Computed values

Formula, Space group, System, Theory, Remark, Result
Pb2SiGe3, Cm, at 6 GPa, r2SCAN, without LO-TO splitting, maximum zone-center phonon frequency (no LO-TO splitting) 414 cm⁻¹
BaCaCdAs2, Cmc2_1, -, PBEsol, doubtful, "average high-frequency dielectric constant 11.39; κl,avg (300 K) 1.906 W m⁻¹ K⁻¹; mean κ_lat of the monoisotopic crystal at T = 300 K 1.915 W m⁻¹ K⁻¹; isotropically averaged refractive index n(λ → ∞) 3.374"
ZrWO4, Cmmm, -, MS2, doubtful: it includes the strain energy of another functional's geometry, formation energy from the elements -2.55 eV per atom
BaNi2Ti2O7, I4/mmm, -, SevenNet-0 (machine-learned potential), not the ground state, lowest ω_opt(Γ) (< 0 if imaginary) -225.9 cm⁻¹
V2PdCu, P4/mmm, lattice parameters set to V2NiCu values, r2SCAN, -, electronic DOS in a window of about ±0.2 eV centered on the Fermi energy 0.893 states/eV per atom; avg. Fermi velocity vF 3.741 10⁵ m/s; Drude plasma energy ħω_p averaged over directions 5.838 eV; free-carrier plasma energy in the ab plane 6.355 eV; intraband plasma frequency ωp (E ∥ c) 4.633 eV; (ρλ)_avg over directions 6.572 10⁻¹⁶ Ω m²
Ti4AuCu, P4/mmm, on the lattice of Ti4NiCu, LDA, -, electronic DOS in a window of about ±0.2 eV centered on the Fermi energy 0.599 states/eV per atom
Ag2ScF5, Immm, -, r2SCAN+D3(BJ)-ATM, without LO-TO splitting, maximum zone-center phonon frequency (no LO-TO splitting) 528 cm⁻¹
In2Al4P3As3, P3m1, (0001) in-plane biaxial strain of +1%, HSE06, -, lowest ω_opt(Γ) (< 0 if imaginary) 39.16 cm⁻¹
Ni5AuSn6, R-3, under 8 GPa pressure, PBEsol, -, electronic DOS in a window of about ±0.4 eV centered on the Fermi energy 0.442 states/eV per atom
Li2BaSrP2, Imm2, -, LDA, -, bulk modulus B0 49 GPa
ZrHf2CuN, P4/mmm, -, PBEsol, -, lowest ω_opt(Γ) (< 0 if imaginary) 86.24 cm⁻¹
CsNaMg2As2, P4mm, on the lattice of CsNaMg2P2, LDA, -, theoretical lowest direct band-gap energy E_dir 0.763 eV